{"formula": "structurally rearranged amorphous Si3N4 surface bearing NH2 and NH groups", "case": "one impact of a neutral 25 eV H atom, incident along the normal, on a line that passes 1.12 Å from N 4.2 Å below the top and 0.41 Å from Si 5.2 Å below the top, slab at 0 K, at the moment of the greatest force on the projectile", "xc": "PBEsol on r2SCAN geometries", "remark": "not checked against measurements; one trajectory, not a mean; a learned potential made the glass", "potential energy with respect to the substrate at rest and the projectile at infinite separation [eV]": 17.98}
{"formula": "α-cristobalite SiO2(101) with 2.4 –O–Si(CH₃)₃ and 2.4 OH per nm²", "case": "one impact of a neutral 25 eV Ar atom, incident along the normal, aimed at a point 0.1 Å from the highest Si atom, on a line that passes 0.87 Å from H 2.2 Å above the top and 1.28 Å from C 1.2 Å above the top, slab at 0 K, at the moment of the greatest force on the projectile", "xc": "RPBE on r2SCAN geometries", "remark": "not checked against measurements; one trajectory, not a mean", "potential energy with respect to the substrate at rest and the projectile at infinite separation [eV]": 13.83}